{"formula": "reaction AlH3(N(CH3)3)* → AlH3* + N(CH3)3* on Ru(0001) precovered with 1.3 hfac per nm²", "case": "1.59 nm² cell, hfac: hexafluoroacetylacetonate", "xc": "RPBE//rev-vdW-DF2", "remark": "the clean surface's value is doubtful; the clean surface's cell may differ in width", "energy of the transition state less that on the clean surface, both relative to the gas [eV]": 0.44}